Calculated properties

Compound; Case; Theory; Remark; Result
HfCl4 + SiF(OSiH3)3 → HfCl3F + SiCl(OSiH3)3 transition state (gas phase); "singlet path; second reactant: a molecular model of a fluoride; surface modeled: silica"; ωB97X-D3(BJ); another of the model's groups binds in the highest saddle, which may lie too low; "bond-forming Si···Cl distance 2.37 Å; Mayer bond order (MBO) of the Si–Cl bond being formed 0.59"
insertion channel of the gas-phase SiH2 + SiH2Cl2 reaction leading to SiH2ClSiH2Cl; -; ωB97X-D3(BJ); -; "Si–Cl distance in the product (broken bond) 3.53 Å; Si-Cl Mayer BO (cleaved bond, product) 0.03; Si-Si distance (new bond in the product) 2.32 Å; Si-Si Mayer bond order (new bond in the product) 0.93; newly formed Si–Cl bond distance in the product 2.06 Å; Mayer bond index for the Si-Cl bond formed in the product 1.11"